Computed values

wurtzite BN, (11$\bar{2}$0) face, 3.8 Å slab
functional: HSE06@PBE
calculated E$_{g}$: 3.57 eV
measured: bulk BN (phase not stated): band gap = 6.4 eV (300 K, indirect)

Al$_{2}$AsN [No. 8], (010) face, 7.1 Å slab
functional: GGA-PBEsol
calculated E$_{g}$: 0.54 eV

PdNiGe [P4/nmm], (001) surface, 6.3 Å film
functional: WC
DOS near E$_{F}$ (about ±0.2 eV): 0.135 states/eV per atom

ε-Fe2N-type W$_{2}$C, N substituting for C (NC) (site 2 of 2), sublattice concentration 1/9
functional: GGA-PBE
DOS near E$_{F}$ (about ±0.4 eV): 0.557 states/eV per atom

LiCa$_{4}$GaAs$_{4}$ [No. 8], (010) face, 6.4 Å slab
functional: GGA-PBE
mean distance to the closest neighbouring atom: 2.658 Å
slab thickness d between the centres of the outermost atoms: 5.457 Å
minimum distance between any two atoms: 2.355 Å

hcp Ir [P63/mmc], neutral Ir interstitial, 36-atom cell, from the pure elements
functional: GGA-PBEsol
formation energy E$_{f}$: 10.17 eV

CdPbSn$_{2}$Cl$_{8}$, 2D sheet
functional: GGA-PBEsol
ionisation energy: 6.87 eV

LaLu3O4Cl4 [I4mm]
functional: GGA-PBE
max. Γ phonon freq. (computed cell): 606.9 cm⁻¹

CoCu$_{4}$ [No. 12]
functional: GGA-PBEsol
lattice constant a: 8.331 Å
unit-cell edge length b: 2.472 Å
c-axis length: 6.163 Å
β angle of the conventional unit cell: 118.8 degrees

ScAl$_{2}$Ga$_{3}$As$_{6}$ [No. 157]
functional: GGA-PBE
volume: 24.6 Å3/atom

ordered Hf$_{0.5}$Ti$_{0.5}$O$_{2}$ [No. 13], (001) face, 7.7 Å slab
functional: GGA-PBE
mean distance to the closest neighbouring atom: 1.949 Å
slab thickness d between the centres of the outermost atoms: 6.098 Å
minimum distance between any two atoms: 1.842 Å

BeZnO2 [I-42d], neutral Zn vacancy, 32-atom cell
functional: HSE06@PBE
calculated maximum gap around the Fermi energy: 2.240 eV
calculated energy separation between the highest filled and lowest empty states: 1.620 eV
total spin moment per cell: 2 μ_B
largest single-site spin moment (m$_{max}$): 0.276 μ_B

ordered AlTa$_{0.5}$Nb$_{0.5}$O$_{4}$ [No. 8]
functional: GGA-PBE
volumetric mass density: 5.139 g cm⁻³
mean distance to the closest neighbouring atom: 1.848 Å
lattice constant a: 16.18 Å
unit-cell edge length b: 3.615 Å
c-axis length: 5.037 Å
β angle of the conventional unit cell: 90.04 degrees

InBPAs [No. 156], (11$\bar{2}$0) face, 5.6 Å slab
functional: GGA-PBEsol
surface formation energy: 0.46 J m-2

La$_{3}$Sc [No. 44], (100) face, 3.6 Å slab
functional: GGA-PBEsol
mean distance to the closest neighbouring atom: 3.443 Å
slab thickness d between the centres of the outermost atoms: 2.069 Å
minimum distance between any two atoms: 3.434 Å

GdN, slab cut parallel to the (001) plane, ≈10-Å-thick layer
functional: GGA-PBE
DOS near E$_{F}$ (about ±0.2 eV): 0.018 states/eV per atom
largest single-site spin moment (m$_{max}$): 6.797 μ_B
spin polarisation near the Fermi level: 86.70 %